First-principles data

WNiP (space group P-62m), r2SCAN-optimized geometry by r2SCAN + spin-orbit coupling => resistivity–mean free path product for transport along a, constant-λ approximation 16.7 ×10⁻¹⁶ Ω m², c-axis ρ₀λ figure of merit in the constant-mean-free-path approximation 19.8 ×10⁻¹⁶ Ω m², resistivity-mean free path product ρλ in the constant-λ approximation (from the orientationally averaged conductivity) 17.6 ×10⁻¹⁶ Ω m²
gaseous ClO2, name: chlorine dioxide by r2SCAN-D4//ωB97X-D3(BJ) (remark: this method's mean absolute error is over its lab check's limit) => electron affinity (adiabatic) 1.84 eV